compound, symmetry, system, functional, remark, result
GaAl3As2PBi, Cm, -, r²SCAN, -, hole effective mass mh* harmonically averaged over directions 0.193 m_0; polycrystalline shear modulus in the Voigt-Reuss-Hill approximation 40.53 GPa; Young's modulus (Voigt–Reuss–Hill average) 101.4 GPa; ΔE_mix vs. R3m GaAl3P3Bi and R3m GaAl3As3Bi 2.487 meV/atom; ν (Hill average) 0.251; longitudinal wave velocity of the polycrystalline aggregate 5.137 km/s
PbZnTe2, P3m1, "2D sheet, 2 layers thick", LDA, -, hole effective mass mh* harmonically averaged over directions 0.785 m_0
AlGa2Se3, P-1, -, r²SCAN+D3(BJ), -, hole effective mass mh* harmonically averaged over directions 0.370 m_0; polycrystalline shear modulus in the Voigt-Reuss-Hill approximation 18.99 GPa; Young's modulus (Voigt–Reuss–Hill average) 47.27 GPa; ΔE_mix vs. R-3m GaSe and R-3m AlSe -13.96 meV/atom; ν (Hill average) 0.245
Mg2Ta4Se3S5, Pm, -, GGA-PBEsol, doubtful: the gap is so narrow that the bands may be inverted, hole effective mass mh* harmonically averaged over directions 0.612 m_0
Bi5SbS4Te5, Cm, "2D sheet, 2 layers thick", r²SCAN+D3(BJ), doubtful, hole effective mass mh* harmonically averaged over directions 2.116 m_0
CrGaSe3, P2_1/m, -, HSE06, -, hole effective mass mh* harmonically averaged over directions 0.487 m_0; max. atomic spin moment ms 3.144 Bohr magnetons
H2P2ZrO6, P-3, "2D sheet, 1L nanosheet", r²SCAN+D3(BJ), doubtful, hole effective mass mh* harmonically averaged over directions 6.508 m_0
LiTaIrAl, F-43m, -, r²SCAN, -, hole effective mass mh* harmonically averaged over directions 0.299 m_0